Calculated properties

antiperovskite Mn3GaC (space group Pm-3m), on the lattice of Mn3GaN | r2SCAN meta-GGA | near-Fermi-level density of states (DOS, window half-width ≈ 0.2 eV): 0.683 states/eV per atom | spin polarization near the Fermi level: -4.61 % | largest local spin magnetic moment μ_spin: 2.836 μB [measured: unstrained Mn3GaC (cubic, Pm-3m): ordered moment = 1.8 μB (for Mn, 4.2 K)]
TiNbAlC (space group P6̄m2, #187), P6̄m2 configuration, 33% heteroatomic pairs | optB88-vdW | atomic volume: 14.3 A^3/atom
Ba2AlTaO6 (space group Fm-3m) | GW (G0W0 from PBE) | theoretical direct band gap: 5.135 eV
matlockite-type SrFCl, +1.5% strain applied along the [100] axis | r2SCAN meta-GGA | electron effective mass: 0.54 m0
InGaAlSb3 (space group P3m1), +2.4% uniaxial strain along [11-20] | DFT (PBEsol) | a: 4.434 angstrom | c-axis length: 10.80 angstrom | calculated density: 5.124 g/cc | average nearest-neighbor distance: 2.685 angstrom | distance from antimony to the closest atom in its first coordination shell: 2.645 angstrom | longest Sb bond length in the first coordination shell: 2.820 angstrom
GeC₅ (space group P3m1, #156) | optB88-vdW | atomic volume: 7.9 A^3/atom
SiGe7 (space group P-43m) | AM05 | lowest zone-centre optic mode frequency (negative when imaginary): 68.05 1/cm
CoPt2Fe (space group Pmmm) | MACE-MPA-0 (machine-learned potential) | polycrystalline shear modulus in the Voigt-Reuss-Hill approximation: 95.42 GPa | VRH-averaged elastic modulus E: 249.3 GPa | Poisson's ratio (Voigt–Reuss–Hill average): 0.306 | aggregate compressional wave velocity VP: 4.749 km s⁻¹ | polycrystalline transverse sound velocity: 2.509 km s⁻¹ | Debye temperature from elastic wave velocities: 347.9 K